Q: What does PBE0-D3(BJ)//ωB97X-D3(BJ) give for the product complex of the gas-phase ligand exchange WH2Cl4 + AlH3 → WH3Cl3 + AlH2Cl (singlet) (remark: not checked against measurements)?
A: The H_rel (298 K, separated reactants as zero) is -234.5 kJ mol⁻¹.